Simulation summary

Crystal, System, Theory, Remark, Tensile surface stress along the 7.18 Å in-plane lattice vector (compression negative) [N/m], Surface stress component perpendicular to the 7.18 Å axis (positive in tension) [N/m], Surface shear stress magnitude along the 7.18 Å cell vector [N/m]
a free-standing (111) film of 4 cation layers cut from non-polar orthorhombic (Pbcn) Hf0.5Zr0.5O2, "indexed on a 4.9 × 5.7 × 5.2 Å cell, Hf and Zr in alternate planes, bare", r2SCAN+rVV10, not checked against measurements; it may have no barrier to the lower form; only metastable, 1.82, 1.65, 0.58